DFT results

With DFT (PBEsol), we obtain for TiV2CN2 (P-6m2) (on the lattice of TiW2CN2) a net magnetic moment μ of 0.23 μB per atom.
With r²SCAN+D3(BJ), we obtain for 2H-tin disulfide (No. 164) an average electron effective mass of 0.43 m0.